| crystal | symmetry | case | theory | remark | result |
|---|---|---|---|---|---|
| monoclinic ordered MgHf0.5Zr0.5N2 | P2/m, monoclinic | biaxial ε∥ = +1%, (001) plane | HSE | - | calculated Eg 2.08 eV |
| cubic Rh7 Zn1 | Fm-3m, cubic | - | GGA-PBEsol | - | calculated Eg 0.00 eV |
| trigonal Pt4 S1 Se9 V1 | P3m1, trigonal | - | optB88-vdW | - | near-Fermi-level density of states (DOS, window half-width ≈ 0.4 eV) 0.318 states/eV per atom; spin polarization around the Fermi energy 53.46 %; largest atomic spin magnetic moment 1.628 Bohr magnetons |
| monoclinic O4 Sn1 Ti1 | Cc, monoclinic | - | r²SCAN | doubtful | hole effective mass (harmonic mean over directions) 4.556 m0 |
| orthorhombic B6 N1 P5 | Pmm2, orthorhombic | biaxial ε∥ = -1.5%, (001) plane | DD-RSH-CAM | - | calculated Eg 1.70 eV |
| orthorhombic ordered W0.5Mo0.5Pt | Cmmm, orthorhombic | - | SevenNet-l3i5 (machine-learned potential) | without LO-TO splitting | highest optical phonon frequency at Γ 215 1/cm |
| rhombohedral Co4 Mn2 Pd1 | R3m, rhombohedral | - | GGA-PBEsol | - | crystallographic density Dx 9.729 g/cm^3; average nearest-neighbour interatomic distance 2.433 Å; length of lattice vector a 2.505 Å; c 42.58 Å; average distance from the Mn site to its 12 nearest neighbors 2.465 Å |
| SnPt2S3Se3 | P3m1 | - | EV93 | - | hole effective mass (harmonic mean over directions) 1.745 m0 |
| rhombohedral Li1 Ru1 S3 | R-3, rhombohedral | - | GGA-PBEsol | - | ΔHf -0.51 eV/atom |
| orthorhombic Co1 Ni1 Pd1 V1 | Pmmm, orthorhombic | - | GGA-PBEsol | without LO-TO splitting | highest optical phonon frequency at Γ 262 1/cm |
| Cs4Mg2Cd2Sb3P | Fmm2 | at 1.5 GPa | HSE | - | calculated minimum direct energy gap 0.976 eV |
| orthorhombic Ba2 Bi2 Mg1 | Cmc21, orthorhombic | -1.6% uniaxial deformation along [010] | PET-OMat-S (machine-learned potential) | - | E_strained − E_unstrained 0.982 meV/atom; applied uniaxial stress (σ > 0 for tension) -0.477 GPa |